Computed values

tetragonal Mg4Rh3Ag (I4/mmm, No. 139) by DFT-r2SCAN => plasma frequency 5.40 eV, rms Fermi velocity 7.76 ×10⁵ m/s, resistivity times mean free path 13.9 ×10⁻¹⁶ Ω m², lowest plasma frequency 5.01 eV, highest plasma frequency 5.58 eV, resistivity times mean free path along best axis 12.8 ×10⁻¹⁶ Ω m²
monoclinic Hf2NbSe6 (C2/m, No. 12) by r²SCAN+rVV10 => plasma frequency 2.12 eV, rms Fermi velocity 3.42 ×10⁵ m/s, resistivity times mean free path 41.9 ×10⁻¹⁶ Ω m², lowest plasma frequency 0.68 eV, highest plasma frequency 3.15 eV, resistivity times mean free path along best axis 22.4 ×10⁻¹⁶ Ω m²
RhCuAuIn (Pmmm) by DFT-r2SCAN => plasma frequency 4.73 eV, rms Fermi velocity 7.91 ×10⁵ m/s, resistivity times mean free path 18.5 ×10⁻¹⁶ Ω m², lowest plasma frequency 3.30 eV, highest plasma frequency 5.50 eV, resistivity times mean free path along best axis 14.1 ×10⁻¹⁶ Ω m²
tetragonal BaMg4Sn3 (P4/mmm, No. 123) by DFT-r2SCAN => plasma frequency 1.31 eV, rms Fermi velocity 4.31 ×10⁵ m/s, resistivity times mean free path 129 ×10⁻¹⁶ Ω m², lowest plasma frequency 1.06 eV, highest plasma frequency 1.42 eV, resistivity times mean free path along best axis 116 ×10⁻¹⁶ Ω m²
tetragonal Ag3TeS4 (I-42m, No. 121) by r²SCAN+rVV10 => plasma frequency 1.85 eV, rms Fermi velocity 2.79 ×10⁵ m/s, resistivity times mean free path 40.3 ×10⁻¹⁶ Ω m², lowest plasma frequency 1.25 eV, highest plasma frequency 2.09 eV, resistivity times mean free path along best axis 31.4 ×10⁻¹⁶ Ω m²
hexagonal Ti4InC2Se (P-6m2, No. 187) by DFT-r2SCAN => plasma frequency 2.89 eV, rms Fermi velocity 4.24 ×10⁵ m/s, resistivity times mean free path 25.5 ×10⁻¹⁶ Ω m², lowest plasma frequency 2.10 eV, highest plasma frequency 3.21 eV, resistivity times mean free path along best axis 20.2 ×10⁻¹⁶ Ω m²
Zr3Ta2Ge3 (P63/mcm) by DFT-r2SCAN => plasma frequency 2.62 eV, rms Fermi velocity 3.00 ×10⁵ m/s, resistivity times mean free path 24.5 ×10⁻¹⁶ Ω m², lowest plasma frequency 2.02 eV, highest plasma frequency 3.54 eV, resistivity times mean free path along best axis 16.4 ×10⁻¹⁶ Ω m²
NpPt (Cmcm) by DFT-r2SCAN => plasma frequency 4.07 eV, rms Fermi velocity 4.55 ×10⁵ m/s, resistivity times mean free path 14.3 ×10⁻¹⁶ Ω m², lowest plasma frequency 3.49 eV, highest plasma frequency 4.63 eV, resistivity times mean free path along best axis 10.9 ×10⁻¹⁶ Ω m²
monoclinic Y2Zr3Sn4 (P21/c, No. 14) by DFT-r2SCAN => plasma frequency 1.84 eV, rms Fermi velocity 2.26 ×10⁵ m/s, resistivity times mean free path 35.3 ×10⁻¹⁶ Ω m², lowest plasma frequency 1.64 eV, highest plasma frequency 2.06 eV, resistivity times mean free path along best axis 29.9 ×10⁻¹⁶ Ω m²
tetragonal La2CoPt3Si4 (P-4m2, No. 115) by DFT-r2SCAN => plasma frequency 2.92 eV, rms Fermi velocity 3.70 ×10⁵ m/s, resistivity times mean free path 23.7 ×10⁻¹⁶ Ω m², lowest plasma frequency 1.92 eV, highest plasma frequency 3.31 eV, resistivity times mean free path along best axis 19.1 ×10⁻¹⁶ Ω m²
tetragonal CaCu2Al9 (I41/amd, No. 141) by DFT-r2SCAN => plasma frequency 4.54 eV, rms Fermi velocity 5.83 ×10⁵ m/s, resistivity times mean free path 15.3 ×10⁻¹⁶ Ω m², lowest plasma frequency 3.86 eV, highest plasma frequency 5.65 eV, resistivity times mean free path along best axis 10.4 ×10⁻¹⁶ Ω m²
tetragonal HfTi3Cu2 (P4mm, No. 99) by DFT-r2SCAN => plasma frequency 3.16 eV, rms Fermi velocity 3.55 ×10⁵ m/s, resistivity times mean free path 19.0 ×10⁻¹⁶ Ω m², lowest plasma frequency 2.42 eV, highest plasma frequency 3.47 eV, resistivity times mean free path along best axis 15.5 ×10⁻¹⁶ Ω m²
orthorhombic SrAgZn (Imm2, No. 44) by DFT-r2SCAN => plasma frequency 4.32 eV, rms Fermi velocity 5.96 ×10⁵ m/s, resistivity times mean free path 17.2 ×10⁻¹⁶ Ω m², lowest plasma frequency 2.97 eV, highest plasma frequency 5.42 eV, resistivity times mean free path along best axis 11.7 ×10⁻¹⁶ Ω m²
Sr2Ir2InSi (P4mm) by DFT-r2SCAN => plasma frequency 3.01 eV, rms Fermi velocity 4.27 ×10⁵ m/s, resistivity times mean free path 23.5 ×10⁻¹⁶ Ω m², lowest plasma frequency 2.99 eV, highest plasma frequency 3.03 eV, resistivity times mean free path along best axis 23.2 ×10⁻¹⁶ Ω m²
tetragonal YbGa6 (P4/nbm, No. 125) by DFT-r2SCAN => plasma frequency 4.45 eV, rms Fermi velocity 6.55 ×10⁵ m/s, resistivity times mean free path 17.2 ×10⁻¹⁶ Ω m², lowest plasma frequency 2.90 eV, highest plasma frequency 5.05 eV, resistivity times mean free path along best axis 13.6 ×10⁻¹⁶ Ω m²
Mg4Cu2Ga3 (C2/m) by DFT-r2SCAN => plasma frequency 5.74 eV, rms Fermi velocity 8.72 ×10⁵ m/s, resistivity times mean free path 13.9 ×10⁻¹⁶ Ω m², lowest plasma frequency 5.03 eV, highest plasma frequency 6.43 eV, resistivity times mean free path along best axis 11.7 ×10⁻¹⁶ Ω m²
tetragonal Ta2Nb2Pd (I4/mmm, No. 139) by DFT-r2SCAN => plasma frequency 4.63 eV, rms Fermi velocity 4.28 ×10⁵ m/s, resistivity times mean free path 10.5 ×10⁻¹⁶ Ω m², lowest plasma frequency 3.98 eV, highest plasma frequency 4.93 eV, resistivity times mean free path along best axis 9.01 ×10⁻¹⁶ Ω m²
hexagonal YAgSi (P-62m, No. 189) by DFT-r2SCAN => plasma frequency 1.31 eV, rms Fermi velocity 3.16 ×10⁵ m/s, resistivity times mean free path 99.5 ×10⁻¹⁶ Ω m², lowest plasma frequency 0.99 eV, highest plasma frequency 1.79 eV, resistivity times mean free path along best axis 61.5 ×10⁻¹⁶ Ω m²
Ta2NbSe4 (C2/m) by DFT-r2SCAN => plasma frequency 1.76 eV, rms Fermi velocity 2.48 ×10⁵ m/s, resistivity times mean free path 41.8 ×10⁻¹⁶ Ω m², lowest plasma frequency 1.18 eV, highest plasma frequency 2.24 eV, resistivity times mean free path along best axis 27.9 ×10⁻¹⁶ Ω m²
hexagonal LaAg5 (P6/mmm, No. 191) by DFT-r2SCAN => plasma frequency 4.88 eV, rms Fermi velocity 6.70 ×10⁵ m/s, resistivity times mean free path 14.5 ×10⁻¹⁶ Ω m², lowest plasma frequency 4.36 eV, highest plasma frequency 5.12 eV, resistivity times mean free path along best axis 13.6 ×10⁻¹⁶ Ω m²
cubic RhPtCuGa (F-43m, No. 216) by DFT-r2SCAN => plasma frequency 5.36 eV, rms Fermi velocity 6.48 ×10⁵ m/s, resistivity times mean free path 13.6 ×10⁻¹⁶ Ω m²
rhombohedral Ba6Pd2AgAu (R3, No. 146) by DFT-r2SCAN => plasma frequency 1.63 eV, rms Fermi velocity 2.99 ×10⁵ m/s, resistivity times mean free path 59.5 ×10⁻¹⁶ Ω m², lowest plasma frequency 1.56 eV, highest plasma frequency 1.76 eV, resistivity times mean free path along best axis 53.5 ×10⁻¹⁶ Ω m²
tetragonal Cu5InSi (P4/mmm, No. 123) by DFT-r2SCAN => plasma frequency 7.76 eV, rms Fermi velocity 10.1 ×10⁵ m/s, resistivity times mean free path 8.50 ×10⁻¹⁶ Ω m², lowest plasma frequency 7.09 eV, highest plasma frequency 8.07 eV, resistivity times mean free path along best axis 7.84 ×10⁻¹⁶ Ω m²
orthorhombic Ti2CuGa3 (Fmmm, No. 69) by DFT-r2SCAN => plasma frequency 2.34 eV, rms Fermi velocity 3.02 ×10⁵ m/s, resistivity times mean free path 29.8 ×10⁻¹⁶ Ω m², lowest plasma frequency 1.77 eV, highest plasma frequency 3.13 eV, resistivity times mean free path along best axis 17.7 ×10⁻¹⁶ Ω m²
hexagonal Zr3Ti2In3 (P63/mcm, No. 193) by DFT-r2SCAN => plasma frequency 1.94 eV, rms Fermi velocity 2.26 ×10⁵ m/s, resistivity times mean free path 31.9 ×10⁻¹⁶ Ω m², lowest plasma frequency 1.59 eV, highest plasma frequency 2.49 eV, resistivity times mean free path along best axis 21.1 ×10⁻¹⁶ Ω m²
orthorhombic Ta6W5Al (Immm, No. 71) by DFT-r2SCAN => plasma frequency 4.43 eV, rms Fermi velocity 4.50 ×10⁵ m/s, resistivity times mean free path 12.0 ×10⁻¹⁶ Ω m², lowest plasma frequency 4.04 eV, highest plasma frequency 4.75 eV, resistivity times mean free path along best axis 10.2 ×10⁻¹⁶ Ω m²
monoclinic LaRhGa11 (C2/m, No. 12) by DFT-r2SCAN => plasma frequency 5.05 eV, rms Fermi velocity 7.18 ×10⁵ m/s, resistivity times mean free path 15.1 ×10⁻¹⁶ Ω m², lowest plasma frequency 3.94 eV, highest plasma frequency 5.88 eV, resistivity times mean free path along best axis 11.7 ×10⁻¹⁶ Ω m²
tetragonal ZrPd6Zn (P4/mmm, No. 123) by DFT-r2SCAN => plasma frequency 4.08 eV, rms Fermi velocity 3.75 ×10⁵ m/s, resistivity times mean free path 13.6 ×10⁻¹⁶ Ω m², lowest plasma frequency 3.17 eV, highest plasma frequency 4.47 eV, resistivity times mean free path along best axis 12.2 ×10⁻¹⁶ Ω m²
spinel CuCr2Te4 by r²SCAN+rVV10 => plasma frequency 2.58 eV, rms Fermi velocity 4.33 ×10⁵ m/s, resistivity times mean free path 35.3 ×10⁻¹⁶ Ω m², spin polarisation of current 0.0 %
orthorhombic ZrRu4Si2 (Pnma, No. 62) by DFT-r2SCAN => plasma frequency 1.13 eV, rms Fermi velocity 1.76 ×10⁵ m/s, resistivity times mean free path 75.7 ×10⁻¹⁶ Ω m², lowest plasma frequency 0.95 eV, highest plasma frequency 1.34 eV, resistivity times mean free path along best axis 56.0 ×10⁻¹⁶ Ω m²
cubic Y4RhIn12 (Im-3m, No. 229) by DFT-r2SCAN => plasma frequency 3.54 eV, rms Fermi velocity 6.54 ×10⁵ m/s, resistivity times mean free path 27.2 ×10⁻¹⁶ Ω m²
V4W5Mo2 (C2/m) by DFT-r2SCAN => plasma frequency 5.74 eV, rms Fermi velocity 6.21 ×10⁵ m/s, resistivity times mean free path 10.1 ×10⁻¹⁶ Ω m², lowest plasma frequency 4.88 eV, highest plasma frequency 6.74 eV, resistivity times mean free path along best axis 7.67 ×10⁻¹⁶ Ω m²